{"compound": "zinc platinum iridium oxide (ZnPtIrO6)", "space_group": "P-31c", "method": "r2SCAN", "occupation n_2p per O atom": 4.9, "oxygen 2p band centre (filled states only, valence band top at zero) [eV]": -3.96}